silicon, (S(Si)–Au(Si)) defect complex, charge 0, spin 1/2, about Cs symmetry, nucleus: S with 3 Si at 2.31 Å and 1 Au at 2.77 Å, part of the defect, 2.77 Å from the atom with the most spin; hybrid DFT (HSE06); ³³S nuclear quadrupole coupling constant 21.3 MHz; EFG asymmetry parameter η 0.00; spin density integrated over the atom's Voronoi cell 0.011 electrons; l = 1 component of the spin population in the atom's PAW sphere 0.001 electrons; d-projected spin magnetization within the atom's PAW sphere 0.001 electrons